Simulation summary

formula & space group & case & theory & remark & result \\
\hline
purple plague (AuAl2) & Fm-3m & (311) surface, 9.1 Å film & vdW-DF2 & - & density of states N(E) averaged over approximately E$_F$ ± 0.2 eV 0.476 states/eV per atom \\
MnAu$_3$ & I4/mmm, tetragonal & - & DFT-PBEsol & - & atomic volume 16 Å³/atom \\
Zr$_3$AlN & Cmcm, orthorhombic & - & DFT-HSE06 & - & density of states N(E) averaged over approximately E$_F$ ± 0.4 eV 0.421 states/eV per atom \\
AgIn3 & P-6m2 & - & DFT-r2SCAN & - & atomic volume 24 Å³/atom \\
Ti$_4$AuAg & P4/mmm, tetragonal & V$_{Ti}^{0}$ defect (next to 4 Ag and 8 Ti), 24-atom supercell, elemental reference states & DFT-PBEsol & - & E$_{form}$ 2.7 eV \\
In$_2$AlNAs$_2$ & P3m1, trigonal & (11-20) face, 5.9 Å thick film & DFT-HSE06 & - & calculated lowest direct band-gap energy E$_{dir}$ 1.366 eV \\
Hf6FeGe2 & P31m & neutral Hf interstitial, 27-atom cell, from the pure elements & PET-MAD-S 1.6 (machine-learned potential) & - & E$_{form}$ 3.8 eV \\
Ba2CdAsBi & Cmc21 & (110) surface, 18.3 Å film & DFT-r2SCAN & - & conduction band minimum below the vacuum level 2.0 eV \\
niobium diselenide & P6$_3$/mmc, hexagonal & Sn$_{Nb}$ defect (site 2 of 2), 1 out of 12 & MACE-MPA-0 (machine-learned potential) & doubtful: it includes the strain energy of another functional's geometry & substitution energy 3.2 eV \\
In$_2$Ga$_2$BAs$_5$ & I-4m2, tetragonal & - & PET-MAD-S 1.6+D3(BJ) (machine-learned potential) & - & minimum optical phonon frequency ω$_{min}$ at the Γ point (imaginary modes negative) 47.56 cm^-1 \\
AgZnGaSe$_3$ & Cm, monoclinic & (010) face, 4.0 Å thick film & DFT-HSE06 & - & avg. NN distance r$_{NN}$ 2.390 Å; slab thickness d between the centres of the outermost atoms 2.542 Å; smallest interatomic separation 2.329 Å \\
Cd$_2$OS & Cm, monoclinic & (010) face, 7.7 Å thick film & HISS & doubtful: it includes the strain energy of another functional's geometry & E$_{surf}$ 0.5 J/m2 \\